Q: What does AM05 give for RuNiAg (space group Fmm2)?
A: The near-Fermi-level density of states (DOS, window half-width ≈ 0.2 eV) is 1.588 states/eV per atom, the mean Fermi speed is 2.353 10⁵ m/s, the spin polarization near E_F is -18.26 % and the maximum site-projected spin moment is 0.531 Bohr magnetons.

Task: estimate the DFT (PBEsol) result for ordered Ta0.5Nb0.5Ru (space group P4/mmm) (biaxially strained by +3% in the (100) plane, cell otherwise fixed).
Answer: near-Fermi-level density of states (DOS, window half-width ≈ 0.2 eV) 0.888 states/eV per atom and average in-plane stress (σ_xx + σ_yy)/2 (tensile > 0) 15.36 GPa

Q: What does DFT-LDA give for Ti5Se4 (space group I4/m) ((001) in-plane biaxial strain of +1.5%)?
A: The near-Fermi-level density of states (DOS, window half-width ≈ 0.2 eV) is 0.793 states/eV per atom.

Task: estimate the DFT (PBEsol) result for HfWCSi (space group R3m) ((0001) in-plane biaxial strain of -0.8%).
Answer: near-Fermi-level density of states (DOS, window half-width ≈ 0.2 eV) 0.488 states/eV per atom, mean Fermi speed 3.940 10⁵ m/s, strain-induced change in total energy 1.456 meV atom⁻¹ and average in-plane stress (σ_xx + σ_yy)/2 (tensile > 0) -1.797 GPa